MgSn2Zn5Te8 (P3m1) / PET-MAD-S 1.6 (machine-learned potential) (remark: without LO-TO splitting) / top zone-centre optical mode 262 cm⁻¹
Sc3In2N5 (C2/m) / PET-OMAD-S (machine-learned potential) (remark: without LO-TO splitting) / top zone-centre optical mode 533 cm⁻¹